First-principles data

With LDA, we obtain for polar Pca2₁ HfO2 with cation-site Nb and anion-site N fractions of 6.25% and 3.12% respectively (stress-free, one Hf30Nb2O62N2 SQS, most favourable unconstrained ferroelectric reversal path identified in a cell of 32 f.u.) (remark: not checked against measurements) a switching barrier of 59.4 meV per formula unit.
Calculations on wurtzite Al0.75Sc0.25N containing 12.5 at.% indium relative to total cations (stress-free, one Al30Sc12In6N48 SQS, most favourable unconstrained ferroelectric reversal path identified in a cell of 48 f.u.) with r2SCAN (remark: not checked against measurements) yield a switching barrier of 77.9 meV per formula unit.